Simulation summary

Crystal, Case, Functional, Remark, Calculated average in-gap impurity band energy relative to the VBM [eV], "Calculated lowest energy of the dopant-induced band in the gap, referenced to the top of the valence band [eV]", Calculated energy above the VBM of the top of the impurity band in the bandgap [eV], Occupied fraction of the impurity-derived gap states [%], Weight of the in-gap impurity states on the Se site [%], Fraction of the in-gap impurity band localized on the nearest neighbors of Se [%]
selenium-doped 4H-SiC (P6_3mc) containing 1.3×10²¹ cm⁻³ of substitutional Se_Si (2.78% of that sublattice), "periodic supercell, dopant charge state q = 0, k site next to 4 C, undoped r2SCAN cell parameters, site point group 3m, SOC not included", HSE06 on r2SCAN geometries, "not checked against measurements; another form is close in energy, and other methods may prefer it", 2.15, 1.68, 2.38, 100, 22, 44